Calculated properties

tetragonal Pb₂ScNbO₆ (P4/mmm)
functional: PBEsol
E_f: -2.35 eV atom⁻¹

MnP-type IrSi (Pnma)
functional: PET-MAD-S 1.6 (machine-learned potential)
E_f: -0.74 eV atom⁻¹
experiment: formation enthalpy = -134 kJ/mol, or -0.694 eV/atom (298 K)

rhombohedral Ge₂Sb₂Te₅ (R3m)
functional: LDA
E_f: -0.08 eV atom⁻¹
experiment: Ge2Sb2Te5 (layered tetradymite-like, P-3m1): formation enthalpy = -96.16 kJ/mol, or -0.1107 eV/atom (298 K, silver-saturated, extrapolated from 455-505 K, EMF of galvanic cells)

Na6CSe (P-6m2)
functional: PBEsol
E_f: 0.15 eV atom⁻¹

CdBe2N2 (P-3m1)
functional: PET-MAD-S 1.6 (machine-learned potential)
E_f: -0.58 eV atom⁻¹

tetragonal YPdTlO₄ (I4mm)
functional: MACE-MPA-0 (machine-learned potential)
E_f: -1.61 eV atom⁻¹

TaNb4C5 (P-6m2)
functional: optB88-vdW
remark: doubtful: it includes the strain energy of another functional's geometry
E_f: -0.29 eV atom⁻¹

cubic Cs₂GeF₆ (Fm3̄m)
functional: LDA
E_f: -2.99 eV atom⁻¹

MnGe (P213)
functional: LDA
remark: doubtful: it includes the strain energy of another functional's geometry
E_f: -0.09 eV atom⁻¹

orthorhombic Ba₃B₂N₄ (P2₁2₁2₁)
functional: PET-OMat-S (machine-learned potential)
E_f: -1.06 eV atom⁻¹

FePtPdNi (Pmmm)
functional: PBE
remark: doubtful: it includes the strain energy of another functional's geometry
E_f: -0.12 eV atom⁻¹

VTi2ZrN4 (P2/m)
functional: PBEsol
E_f: -1.71 eV atom⁻¹